DFT results

HISS + transition-state theory with a kT/h prefactor run on O vacancy near the SiO₂/Si(001) interface (model 3), 2.0 Å into the amorphous SiO2 from interface 1, total charge +1, reaction: among the atoms of Si-H-Si, a step that breaks Si-H and forms Si-Si and O-H (remark: one path at one site in one model; a more direct path may be much lower; not checked against measurements) finished: log10 of the zero-point-corrected forward rate per second (at 125 °C) = -24.1, log10 of the zero-point-corrected forward rate per second (at 400 °C) = -8.8